1. Ca2PN3 in No. 64: r²SCAN r.m.s. amplitude of vibration of calcium parallel to the a axis at 298 K 0.082 Å, rms displacement of Ca along the b axis at 298 K 0.076 Å, rms displacement of Ca along c at 298 K 0.069 Å, r.m.s. amplitude of vibration of phosphorus parallel to the a axis at 298 K 0.054 Å, rms displacement of P along the b axis at 298 K 0.058 Å, rms displacement of P along c at 298 K 0.054 Å
2. MnPS4 in C2/m: r2SCAN+rVV10 r.m.s. amplitude of vibration of sulfur parallel to the a axis at 298 K 0.092 Å, rms displacement of S along the b axis at 298 K 0.077 Å, rms displacement of S along c at 298 K 0.079 Å
3. LaZnAl11O19 in No. 186: r²SCAN rms displacement of La along c at 298 K 0.069 Å, rms thermal displacement of La atoms normal to the c axis at 298 K 0.074 Å, rms displacement of Zn along c at 298 K 0.065 Å, rms thermal displacement of Zn atoms normal to the c axis at 298 K 0.060 Å, rms displacement of Al along c at 298 K 0.060 Å, rms thermal displacement of Al atoms normal to the c axis at 298 K 0.055 Å
4. gamma-Na2UF6: r2SCAN+U r.m.s. amplitude of vibration of sodium parallel to the a axis at 298 K 0.143 Å, rms displacement of Na along the b axis at 298 K 0.127 Å, rms displacement of Na along c at 298 K 0.114 Å, r.m.s. amplitude of vibration of uranium parallel to the a axis at 298 K 0.070 Å, rms displacement of U along the b axis at 298 K 0.090 Å, rms displacement of U along c at 298 K 0.084 Å
5. AuAsO4 in No. 15: r²SCAN r.m.s. amplitude of vibration of gold parallel to the a axis at 298 K 0.089 Å, rms displacement of Au along the b axis at 298 K 0.106 Å, rms displacement of Au along c at 298 K 0.086 Å, r.m.s. amplitude of vibration of arsenic parallel to the a axis at 298 K 0.082 Å, rms displacement of As along the b axis at 298 K 0.108 Å, rms displacement of As along c at 298 K 0.084 Å
6. MgMnTeO6 in P312: r2SCAN+U rms displacement of O along c at 298 K 0.074 Å, rms thermal displacement of O atoms normal to the c axis at 298 K 0.070 Å
7. CaAl12Si4O27 in No. 147: r²SCAN rms displacement of Ca along c at 298 K 0.090 Å, rms thermal displacement of Ca atoms normal to the c axis at 298 K 0.109 Å, rms displacement of Al along c at 298 K 0.056 Å, rms thermal displacement of Al atoms normal to the c axis at 298 K 0.055 Å, rms displacement of Si along c at 298 K 0.051 Å, rms thermal displacement of Si atoms normal to the c axis at 298 K 0.050 Å
8. YCo3O6 in No. 12: r2SCAN+U r.m.s. amplitude of vibration of yttrium parallel to the a axis at 298 K 0.074 Å, rms displacement of Y along the b axis at 298 K 0.074 Å, rms displacement of Y along c at 298 K 0.056 Å, r.m.s. amplitude of vibration of cobalt parallel to the a axis at 298 K 0.047 Å, rms displacement of Co along the b axis at 298 K 0.047 Å, rms displacement of Co along c at 298 K 0.055 Å